Simulation summary

At the r2SCAN level, La<sub>2</sub>NiAuN (P4/mmm, no. 123) shows an absorptive part of the interband relative permittivity at 3 eV of 5.8 and an absorptive part of the interband relative permittivity at 5 eV of 5.7. According to r2SCAN, Ni5Cu2Zn5 (C2/m) has an absorptive part of the interband relative permittivity at 0.5 eV of 93, an absorptive part of the interband relative permittivity at 0.75 eV of 50, an absorptive part of the interband relative permittivity at 1 eV of 33, an absorptive part of the interband relative permittivity at 1.25 eV of 27, an absorptive part of the interband relative permittivity at 1.5 eV of 20 and an absorptive part of the interband relative permittivity at 2 eV of 14.